[DFT-r2SCAN] SnBr2 (tin dibromide) (space group P-3m1): density = 4.29 g/cm³, energy above competing phases = 39 meV/atom, cohesive energy = 2.77 eV/atom; vs observed: SnBr2 (Pnma): density = 4.923 g/cm³, cohesive energy = 193 kcal/mol (298 K)
[DFT-r2SCAN] FePd3 (space group P6_3/mmc): density = 10.82 g/cm³, energy above competing phases = 10 meV/atom, cohesive energy = 4.39 eV/atom, states at Fermi level = 0.45 per eV per atom
[DFT-r2SCAN] Zr3Zn2AlN (space group Fd-3m): density = 6.59 g/cm³, energy above competing phases = -2 meV/atom, cohesive energy = 4.96 eV/atom, states at Fermi level = 0.55 per eV per atom
[DFT-r2SCAN] Na4Au2O (space group P4/nmm): density = 6.95 g/cm³, energy above competing phases = 86 meV/atom, cohesive energy = 2.70 eV/atom, states at Fermi level = 0.14 per eV per atom
[DFT-r2SCAN] BaPd (space group P63/mmc): density = 6.50 g/cm³, energy above competing phases = -20 meV/atom, cohesive energy = 3.66 eV/atom, states at Fermi level = 0.23 per eV per atom
[DFT-r2SCAN] Sr4PtAs2 (space group I-42d): density = 5.57 g/cm³, energy above competing phases = 22 meV/atom, cohesive energy = 3.86 eV/atom
[DFT-r2SCAN] InAlP2 (space group I2_12_12_1): density = 3.69 g/cm³, energy above competing phases = 6 meV/atom, cohesive energy = 3.75 eV/atom
[DFT-r2SCAN] TaP (tantalum monophosphide) (space group P-6m2): density = 11.13 g/cm³, energy above competing phases = -187 meV/atom, states at Fermi level = 0.14 per eV per atom; vs observed: TaP (I41md): density = 11.143 g/cm³ (X-ray)
[DFT-r2SCAN] Ca3SbBO3 (space group P6_3/mmc): density = 3.43 g/cm³, energy above competing phases = -42 meV/atom, cohesive energy = 5.54 eV/atom
[DFT-r2SCAN] Sc4Hf2TaWOs8 (space group P4/mmm): density = 15.47 g/cm³, energy above competing phases = -7 meV/atom, cohesive energy = 7.42 eV/atom, states at Fermi level = 0.19 per eV per atom
[r²SCAN+rVV10] Na3W2O7 (space group P2_1/c): density = 6.36 g/cm³, energy above competing phases = 41 meV/atom, cohesive energy = 5.65 eV/atom, states at Fermi level = 0.13 per eV per atom
[r²SCAN+rVV10] (ClO2)PF6 (space group C2/c): density = 2.81 g/cm³, energy above competing phases = -9 meV/atom, cohesive energy = 3.43 eV/atom